Calculated properties

PBEsol predicts that Pt2CuZn [Fm-3m] has a resistivity ρ at 300 K of 2.5 μΩ-cm.
r2SCAN predicts that ScTaC2 [I4_1/amd, no. 141] has a resistivity ρ at 300 K of 23.5 μΩ-cm.
r2SCAN predicts that MoNiP2 [P6_3/mmc, no. 194] has a resistivity ρ at 300 K of 21.8 μΩ-cm.
r2SCAN predicts that RhPdPb4 [I422, no. 97] has a resistivity ρ at 300 K of 45.5 μΩ-cm.
PBEsol gives LiAgB2 [R3m] a resistivity ρ at 300 K of 18.1 μΩ-cm.
r2SCAN gives Nb2TcOs [Fm-3m, no. 225] a resistivity ρ at 300 K of 28.6 μΩ-cm.
PBEsol gives Cs3Ga8Sn [I-4m2] a resistivity ρ at 300 K of 131.9 μΩ-cm.
PBEsol predicts that Li2CuAl [F-43m, no. 216] has a resistivity ρ at 300 K of 6.2 μΩ-cm.
PBEsol gives LiPdBi [F-43m, no. 216] a resistivity ρ at 300 K of 13.6 μΩ-cm.
r2SCAN predicts that K2Cd2SnSb [P4mm] has a resistivity ρ at 300 K of 30.3 μΩ-cm.
PBEsol gives Pd2HgZn [P4/mmm, no. 123] a resistivity ρ at 300 K of 4.2 μΩ-cm.
PBEsol predicts that VMo2Re [Fm-3m, no. 225] has a resistivity ρ at 300 K of 8.4 μΩ-cm.